MACE-MPA-0 (machine-learned potential) gives Cr2S4Ti (C2/m) an E_f of -0.91 eV per atom.
r²SCAN gives HfS6Se2Zr3 (C2) an E_f of -1.63 eV per atom.